Simulation summary

Compound	Symmetry	System	Method	Remark	Result
ZrSi₂	Cmcm	Sc substituting for Zr (Sc_Zr)	RPBE on r2SCAN geometries	not checked against measurements	solution energy of Sc relative to bulk Sc and bulk Zr 0.18 eV
WC	P-6m2	B trapped at a vacancy of C, B next to 6 W and 2 C, including the vacancy's formation, B taken from B2H6 with release of H2, removed C referred to the pure element	RPBE on rescaled r2SCAN geometries	not checked against measurements	E_sol (no ZPE) 0.81 eV; zero-point-corrected dissolution energy (zero-point term from r²SCAN) 0.51 eV
interstitial Zr in amorphous Ru₅₀Zr₅₀	-	relaxed from the largest voids, site-averaged	PBEsol on r2SCAN geometries	not checked against measurements; a learned potential made the glass	solution energy referenced to bulk Zr -0.08 eV
Ta₂N	P-31m	Os substituting for N (Os_N), most favorable crystallographically distinct site, rich conditions limited only by the pure elements or spontaneous vacancies, no other intermetallics or compounds included	optB86b-vdW on r2SCAN geometries	not checked against measurements	dissolution energy of Os from bulk Os (Ta-rich) 4.98 eV; dissolution energy of Os from bulk Os (N-rich) 8.08 eV
TiSi2	Cmcm	interstitial Pd	optB86b-vdW on r2SCAN geometries	not checked against measurements	solution energy of Pd relative to bulk Pd 1.61 eV
HfAl₂O₅ glass	-	one Ne atom, lowest-energy interstitial site of one cell, centre 2.3 Å from the nearest pristine host atom, shortest contact with the host Ne···O 2.46 Å	PBE0-D3(BJ) on r2SCAN+rVV10 geometries	not checked against measurements; a learned potential made the glass	incorporation energy E_inc (free-gas reference, negative means bound) 0.65 eV
interstitial Ga in amorphous Ta₂N	-	relaxed from the largest voids, site-averaged	r2SCAN	not checked against measurements; a learned potential made the glass	solution energy referenced to bulk Ga -0.19 eV
an extra Ni atom in amorphous SiO2 of low density	-	charge -1, Fermi level at mid-gap, mean over cells' lowest sites	r2SCAN	not checked against measurements; the glass is a bond-switching model	solution energy referenced to bulk Ni 4.86 eV; solution energy relative to an isolated Ni atom 0.27 eV
OsAl	Pm-3m	Sc substituting for Os (Sc_Os)	optB86b-vdW on r2SCAN geometries	not checked against measurements	solution energy of Sc relative to bulk Sc and bulk Os 0.02 eV
interstitial Ta in amorphous Ta₃₆Si₁₄N₅₀	-	relaxed from the largest voids, site-averaged	r2SCAN	not checked against measurements; a learned potential made the glass; an estimate, as the glass settled further at some sites; the glass settled further at some sites	solution energy referenced to bulk Ta -0.19 eV
Ta₅N₆	P6₃/mcm	Cr substituting for Ta (Cr_Ta), lowest-energy inequivalent site	PBEsol on r2SCAN geometries	not checked against measurements	solution energy of Cr relative to bulk Cr and bulk Ta 1.07 eV
Al	Fm-3m	Si at a substitutional site (Si_Al)	r2SCAN	not checked against measurements	solution energy of Si relative to bulk Si 0.60 eV
TiAlN₂	I4₁/amd	interstitial Fe (Feᵢ), alloy with ordered site occupancies	RPBE on r2SCAN geometries	not checked against measurements	solution energy of Fe relative to bulk Fe 6.43 eV
RuTi	Pm-3m	Ni substituting for Ru (Ni_Ru)	PBEsol on r2SCAN geometries	not checked against measurements	solution energy of Ni relative to bulk Ni and bulk Ru 1.06 eV
AuAl2	Fm-3m	Sb on Au's site, rich limits set by the pure elements or spontaneous vacancies, ignoring other compounds	RPBE on r2SCAN geometries	not checked against measurements	dissolution energy of Sb from bulk Sb (Au-rich) 2.14 eV; dissolution energy of Sb from bulk Sb (Al-rich) 0.88 eV
Ga₂O₃ glass	-	one triplet O2 molecule, at the minimum-energy site of one simulation cell, centre 2.59 Å from the closest atom of the guest-free glass, closest contact O···O = 2.58 Å	rev-vdW-DF2 on r2SCAN+rVV10 geometries	not checked against measurements; a learned potential made the glass; the search can miss sites where the gas takes an electron or reacts	incorporation energy E_inc (free-gas reference, negative means bound) 0.13 eV
single Ta atom inserted into an amorphous SiN:H network with 20 at.% H	-	q = +3, midgap Fermi level, mean over the most stable site in each supercell	DD-PBE0 on r2SCAN geometries	not checked against measurements; the glass is a bond-switching model; the glass settled further in some cells	solution energy relative to an isolated Ta atom -3.19 eV
Mo₃Si	Pm-3n	interstitial Br (Brᵢ), ground-state site, Br next to 1 Si and 3 Mo, Si displaced from lattice positions, reference Br₂(g)	r2SCAN	not checked against measurements; the small cell strains the interstitial, raising its energy	E_sol (no ZPE) 10.08 eV; solution energy E_sol including zero-point energy 10.12 eV
Ta4N5	I4/m	Ni on N's site, the lowest of the inequivalent sites, rich limits set by the pure elements or spontaneous vacancies, ignoring other compounds	r2SCAN	not checked against measurements	dissolution energy of Ni from bulk Ni (Ta-rich) 0.98 eV; dissolution energy of Ni from bulk Ni (N-rich) 2.55 eV
PtAl₂	Fm-3m	W substituting for Al (W_Al), chemical-potential range limited by precipitation of the pure elements or by vacancies forming spontaneously, without other compounds as competing phases	optB86b-vdW on r2SCAN geometries	not checked against measurements	dissolution energy of W from bulk W (Pt-rich) 1.39 eV; dissolution energy of W from bulk W (Al-rich) 2.72 eV
extra Co atom in borophosphosilicate glass with 3 B and 2 P per 14 Si	-	q = -1, midgap Fermi level, mean over the most stable site in each supercell	PBEsol on r2SCAN geometries	not checked against measurements; the glass is a bond-switching model	solution energy referenced to bulk Co 3.81 eV; solution energy relative to an isolated Co atom -2.01 eV
Mo₃Al	Pm-3n	Ni substituting for Mo (Ni_Mo)	r2SCAN	not checked against measurements	solution energy of Ni relative to bulk Ni and bulk Mo 1.25 eV
La₂Si₂O₇ glass	-	one triplet O2 molecule, at the minimum-energy site of one simulation cell, centre 2.32 Å from the closest atom of the guest-free glass, closest contact O···O = 2.76 Å	r2SCAN on r2SCAN+rVV10 geometries	not checked against measurements; a learned potential made the glass; bonds of the glass change; the search can miss sites where the gas takes an electron or reacts	incorporation energy E_inc (free-gas reference, negative means bound) 0.41 eV
interstitial Pt in a-SiCN:H with 39 at.% H	-	q = -1, midgap Fermi level, mean over the most stable site in each supercell	r2SCAN+rVV10 on r2SCAN geometries	not checked against measurements; the glass is a bond-switching model	solution energy referenced to bulk Pt 1.73 eV; solution energy relative to an isolated Pt atom -4.38 eV
MoC	P-6m2	Ir substituting for Mo (Ir_Mo), chemical-potential range limited by precipitation of the pure elements or by vacancies forming spontaneously, without other compounds as competing phases	optB86b-vdW on r2SCAN geometries	not checked against measurements	dissolution energy of Ir from bulk Ir (Mo-rich) 1.54 eV; dissolution energy of Ir from bulk Ir (C-rich) 1.09 eV
Ti₅Si₃	P6₃/mcm	Fe substituting for Si (Fe_Si)	PBEsol on r2SCAN geometries	not checked against measurements	solution energy of Fe relative to bulk Fe and bulk Si 2.37 eV
an extra Sc atom in organosilicate glass (SiCOH) with one methyl group to three Si	-	charge 0, mean over cells' lowest sites	r2SCAN	not checked against measurements; the glass is a bond-switching model	solution energy referenced to bulk Sc 1.03 eV; solution energy relative to an isolated Sc atom -2.98 eV
Ta₃N₅ glass	-	one H2 molecule, lowest-energy interstitial site of one cell, centre 2.43 Å from the nearest pristine host atom, shortest contact with the host H···N 2.11 Å	PBE0-D3(BJ) on r2SCAN+rVV10 geometries	not checked against measurements; a learned potential made the glass; for the intact gas, which may also react with the glass	incorporation energy E_inc (free-gas reference, negative means bound) 0.09 eV
CoAl	Pm-3m	P bound to the Co vacancy, P adjacent to 8 Al and 6 Co, including the cost of creating the vacancy, PH₃ as P source with H₂ as by-product, elemental reservoir for the removed Co	r2SCAN+rVV10 on rescaled r2SCAN geometries	not checked against measurements; run without spin, though r2SCAN would give the crystal moments	E_sol (no ZPE) 2.53 eV; zero-point-corrected dissolution energy (zero-point term from r²SCAN) 2.34 eV
V	Im-3m	interstitial Cl (Clᵢ), lowest-energy site, Cl coordinated by 6 V, relative to gas-phase Cl₂	PBEsol on rescaled r2SCAN geometries	not checked against measurements; run without spin, though r2SCAN would give the crystal moments	E_sol (no ZPE) 0.71 eV; zero-point-corrected dissolution energy (zero-point term from r²SCAN) 0.76 eV
amorphous In2O3	-	one He atom, at one cell's lowest site, centred 2.18 Å from the nearest atom of the undisturbed glass, closest contact He to O 2.28 Å	r2SCAN on r2SCAN+rVV10 geometries	not checked against measurements; a learned potential made the glass	incorporation energy E_inc (free-gas reference, negative means bound) 0.55 eV
Ta	P4₂/mnm	interstitial Zn (Znᵢ)	RPBE on r2SCAN geometries	not checked against measurements	solution energy of Zn relative to bulk Zn 2.85 eV